Computed values

1. Ca2MgIr4Ge3 (space group P-4m2): r2SCAN elastic constant (C11) 199 GPa, elastic constant (C12) 90.5 GPa, elastic constant (C13) 116 GPa, elastic constant (C33) 200 GPa, elastic constant (C44) 43.6 GPa, elastic constant (C66) 69.5 GPa